AuSrP (#47) | LDA | DOS within ~0.4 eV of E_F 0.251 states/eV per atom
BiAuPd14 (#123) | N12 | DOS within ~0.4 eV of E_F 1.399 states/eV per atom
Al12Cu3Ag (#69), substitutional iron impurity at the copper site (Fe_Cu) (next to 4 Ag and 8 Al), on 1 of 6 sublattice sites | vdW-DF-cx | DOS within ~0.4 eV of E_F 0.341 states/eV per atom
Ir7V (#225), neutral vanadium-on-iridium antisite defect (next to 10 Ir and 2 V), 32-site supercell | OFR2 | DOS within ~0.4 eV of E_F 0.856 states/eV per atom
Nb2V3Fe (R-3m) | WC | DOS within ~0.4 eV of E_F 1.067 states/eV per atom
InIr3B (#221) | LDA | DOS within ~0.4 eV of E_F 0.414 states/eV per atom
Mo6VNb (#123) | HSE12s | DOS within ~0.4 eV of E_F 0.424 states/eV per atom
Sn3Ge3Si8 (P1), neutral Sn interstitial, 42-atom cell | HSE06 | DOS within ~0.4 eV of E_F 0.064 states/eV per atom